## zinc blende boron monoarsenide, complex formed by an arsenic-on-boron antisite defect and a carbon substitutional on arsenic, charge -1, atom: As with 1 C at 2.16 Å and 3 As at 2.45 to 2.47 Å, part of the defect
r²SCAN ΔSCF results
remark: such values missed their lab check; one k-point can split like atoms by about 0.3 eV; less sure, as charge may have moved towards the hole
As 3d core-level shift (CLS) referenced to the ideal bulk crystal: -0.70 eV
final-state term of the As 3d CLS (referenced to the defect-free bulk): -0.46 eV

## perovskite BaTiO3 with 2 Er for Ti and 1 O vacancy in 8 formula units, lowest arrangement found, stress-free, space group P1
r²SCAN+rVV10 results
remark: not checked against measurements
average length of the bonds to barium: 2.877 Å
shortest Ba bond length: 2.737 Å
ECN of Ba: 11.0
maximum Ba displacement from the ideal position: 0.20 Å
average length of the bonds to erbium: 2.214 Å
shortest Er bond length: 2.178 Å

## amorphous In-Ga-Zn oxide (In:Ga:Zn = 1:4:1), Zn atom (neighbours O at 2.00, 2.02, 2.04 and 2.17 Å; H at 1.67 Å; nearest metal Ga at 2.89 Å; 1.67 Å from the defect) at interstitial H (charge -1; as H on metal; nearest metals Zn at 1.7 Å, In at 1.8 Å, Ga at 2.8 Å, Ga at 2.9 Å and Ga at 3.4 Å)
r²SCAN ΔSCF results
remark: not checked against measurements; a learned potential made the glass; usually not the lowest form at this charge; without the cell's charged background, about 0.2 eV higher per unit of positive charge
Zn 2p core-level binding energy shift relative to the Zn average in the defect-free film: -0.31 eV

## amorphous TiSi2O6, one CO molecule, at one cell's bottleneck, in a ring of 1 Ti, 7 Si and 8 O atoms, centred 1.7 Å from the nearest atom of the undisturbed glass, closest contact O to O 2.58 Å
r²SCAN on r²SCAN+rVV10 geometries results
remark: not checked against measurements; a learned potential made the glass
permeation barrier (highest point on the lowest-barrier path through the glass, relative to the free gas): 1.13 eV
diffusion energy barrier ΔE_diff (top of the easiest pathway through the glass, with the lowest-energy site as zero): 1.46 eV

## trimolybdenum silicide (space group Pm-3n, no. 223), La impurity, rich limits set by the pure elements or spontaneous vacancies, ignoring other compounds
RPBE on r²SCAN geometries results
remark: the same calculation in r2SCAN missed its lab check
Q (V_Mo mechanism, equilibrium, Mo-rich, from the most stable site): 3.70 eV
activation energy for Mo-vacancy-mediated diffusion at equilibrium under Si-rich conditions, referenced to the most stable site: 3.29 eV

## Si0.5Ge0.5(100) (2×1) reconstruction with one H on each atom of the dimers, etch step H2O2(g) → H2O (near the surface, with no covalent bond to it) + O (on its neighbour Si and a further Si), with the surface's Si-Si parted (the first reaction of H2O2 near the Ge-Si back bond of (*Si)2(*SiH)GeH), near the site: one Si atom starts bonded to Si at 2.35, Ge at 2.38, Ge at 2.40, Ge at 2.41 Å, 1.22 nm² cell
RPBE//r²SCAN+rVV10 results
remark: not checked against measurements; one random arrangement of the alloy
adsorption energy E_ads prior to reaction, with negative values for exothermic adsorption: 0.12 eV
ΔE_rxn (separated reactants → product): -4.06 eV

## clean cation-polar (A) GaAs(111)-2×2 surface, reaction Ga(CH3)3(g) → Ga(CH3)2* + CH3* (dissociative adsorption; Ga(CH3)2 goes to the As atom and CH3 to the Ga atom) at two bonded surface atoms (bare Ga and bare As), 1.66 nm² cell
r²SCAN+rVV10 results
new Ga-As bond length in the product: 2.52 Å
new C-Ga bond length in the product: 1.98 Å

## F⁻/WF6(thf) DEA channel (gas phase, WF5(thf) as the neutral fragment), thf: tetrahydrofuran
B2GP-PLYP-D3(BJ)//ωB97X-D3(BJ) results
remark: not checked against measurements
Eth (thermochemical, 0 K): 0.38 eV